crystal & space group & functional & direct-transition absorption onset at α = 1 × 10⁴ cm⁻¹ [eV] & calculated absorption threshold measured from the band-gap energy [eV] & direct-transition absorption onset at α = 10 × 10⁴ cm⁻¹ [eV] & absorption coefficient at 589 nm from direct transitions [per μm] & ideal solar cell efficiency η (thickness L = 0.5 μm, direct absorption) [%] \\
\hline
C7H10OS4Si & P-1 & r2SCAN+rVV10 shifted to the HSE06 gap & 3.89 & 0.12 & 4.00 & 0.00 & 0.1 \\
monoclinic NaTlCoCl$_{4}$ & #11 & r2SCAN+U+rVV10 shifted to the HSE06 gap & 4.46 & 0.11 & 5.51 & 0.00 & 0.0 \\